Simulation summary

DFT-PBEsol run on cesium strontium antimonide (Cs5Sr2Sb3) in I4/mmm, No. 139, (100) face, 5.9 Å thick layer finished: surface energy per unit area = 0.2 J/m^2
HSE06@PBE run on zinc blende gallium arsenide(110) in F-43m, No. 216, 12.2 Å thick layer finished: calculated bandgap energy = 1.5 eV; vs observed: bulk GaAs (F-43m): band gap = 1.43 eV (bulk)
DFT-PBEsol run on ordered Sn0.5Ge0.5 in F-43m, No. 216 finished: volume = 28 Å3/atom
DFT-r2SCAN run on awaruite (FeNi3) (remark: doubtful: the cell and its end members may not have kept one structure) finished: ΔE_mix vs. Fm-3m Ni and Fm-3m Fe = -314.9 meV atom⁻¹